optB88-vdW on rev-vdW-DF2 geometries gives an ordered monolayer of the amine C10H6F17N (R-NH2 → RNH2*, R = 1H,1H,2H,2H-perfluorodecyl) on adsorbate-free Rh(111) surface (surface density 3.22 molecules per nm², 2 in each cell) (remark: this kind of calculation missed its lab check; such changes were mostly too negative; noisy by about 0.05 eV) a work function change upon coating of -1.06 eV. r²SCAN+rVV10 on rev-vdW-DF2 geometries predicts that an ordered monolayer of the thiol C12H23F3S (R-SH → RS* + H*, R = 12,12,12-trifluorododecyl, H* on a surface anion) on uncoated rutile-phase TiO2(110) (surface density 2.61 molecules per nm², 1 in each cell) (remark: this kind of calculation missed its lab check; sensitive to the slab's thickness; such changes were mostly too negative) has a coating-induced vacuum level shift without band bending of -0.28 eV. rev-vdW-DF2 predicts that an ordered monolayer of the phosphonic acid C11H25O3P (R-PO(OH)2 → RPO3H* + ½ H2, R = undecyl) on bare Al(111) (3.63 molecules per nm², 1 per cell) (remark: this kind of calculation missed its lab check; such changes were mostly too negative; a thicker slab binds a little more weakly) has a work function change upon coating of -1.55 eV. optB88-vdW on rev-vdW-DF2 geometries gives an ordered monolayer of the thiol C11H24S (R-SH → RS* + H*, R = undecyl, H* on a surface anion) on uncoated rutile-phase SnO2(110) (surface density 2.33 molecules per nm², 1 in each cell) (remark: this kind of calculation missed its lab check; sensitive to the slab's thickness; such changes were mostly too negative) a coating-induced vacuum level shift without band bending of -1.15 eV.